rhombohedral GeSe (R3m)
functional: rev-vdW-DF2
elastic stiffness c44: 31.80 GPa
VRH Poisson's ratio: 0.231
longitudinal wave speed cL in a polycrystal: 3.749 km s⁻¹
S-wave velocity of the polycrystalline material: 2.217 km s⁻¹
Debye temperature from elastic wave velocities: 253.7 K

Cd3SSeTe (P3m1)
functional: PET-OMat-S (machine-learned potential)
elastic stiffness c44: 10.66 GPa
VRH Poisson's ratio: 0.355

cubic RuRhAgAl intermetallic (F-43m)
functional: DFT-PBE
elastic stiffness c44: 97.29 GPa
VRH Poisson's ratio: 0.353
longitudinal wave speed cL in a polycrystal: 5.218 km s⁻¹
S-wave velocity of the polycrystalline material: 2.486 km s⁻¹
Debye temperature from elastic wave velocities: 339.3 K

rhombohedral ordered YAl0.5Ga0.5O3 (R3)
functional: DFT-PBEsol
elastic stiffness c44: 88.37 GPa
maximum phonon frequency at Γ (simulation cell): 722.4 cm⁻¹
VRH Poisson's ratio: 0.259
longitudinal wave speed cL in a polycrystal: 6.766 km s⁻¹
S-wave velocity of the polycrystalline material: 3.857 km s⁻¹
Debye temperature from elastic wave velocities: 581.0 K